HSE06 gives Ta2Sr3O8 (C2/c) a calculated band gap of 5.7 eV.

r²SCAN predicts that Pd2Th (I4/mmm) has a calculated band gap of 0.0 eV.

Experimentally, Ba2OTe (P4/nmm) has an optical gap of 3.0 eV (approximate value). HSE06 gives Ba2OTe (P4/nmm) a calculated band gap of 2.6 eV.

HSE06 predicts that In8NiSe6 (Pnnm) has a calculated band gap of 0.0 eV.

HSE06 predicts that double perovskite InBa2SbO6 has a calculated band gap of 2.6 eV.

Measurements on Sc2S3 (Fddd) find a band gap of 2.8 eV. evGW0 predicts that Sc2S3 (R-3m) has a calculated band gap of 3.4 eV.

r²SCAN gives TlAgMgHgS4 (I-4) a calculated band gap of 0.5 eV.

HSE06 gives GdTeBr (Pnma) a calculated band gap of 2.8 eV.